DFT results

Formula & Symmetry & Functional & Elastic tensor component C33 [GPa] & Elastic tensor component C44 [GPa] & Poisson's ratio from the Hill-averaged bulk and shear moduli & Longitudinal acoustic velocity (polycrystalline average) [km s⁻¹] & Shear sound speed (polycrystalline) [km s⁻¹] & Elastic Debye temperature θD [K] \\
\hline
NbMoN & P4/nmm & HSE06 & 572.8 & 146.8 & 0.256 & 7.888 & 4.519 & 649.6 \\